{"compound": "Mg4Pt2PdAu", "space_group": "R-3m", "system": "Ga substituting for Pt, 1 in 8", "method": "SevenNet-l3i5 (machine-learned potential)", "substitution energy [eV]": 1.24}
{"compound": "HfNbCr4", "space_group": "F-43m", "system": "Mn substituting for Cr, 1 in 16", "method": "PBEsol", "substitution energy [eV]": -0.24}